DFT results

- Li$_{2}$MgO$_{2}$ (space group P$\bar{3}$m1): DFT-HSE06 calculated electronic band gap 6.88 eV
- Re$_{5}$CN (space group P$\bar{6}$m2): DFT-r2SCAN calculated electronic band gap 0.00 eV
- W$_{3}$Te$_{2}$Se$_{4}$ (space group C2/m): DFT-HSE06 calculated electronic band gap 0.00 eV
- Zn$_{4}$Be$_{12}$PoSe$_{15}$ (space group Cm): r2SCANh calculated electronic band gap 2.80 eV
- BeAl$_{2}$SiP$_{4}$ (space group I$\bar{4}$2m): DFT-r2SCAN calculated electronic band gap 1.64 eV
- Hf18CuB35 (space group P-6m2), no spin: DFT-r2SCAN calculated electronic band gap 0.00 eV
- TlMg$_{6}$Zn$_{7}$Te$_{7}$Se$_{7}$ (space group R3): DFT-r2SCAN calculated electronic band gap 0.21 eV
- CsYO$_{2}$ (space group P6$_{3}$/mmc): DD-r2SCANH with spin-orbit coupling calculated electronic band gap 5.38 eV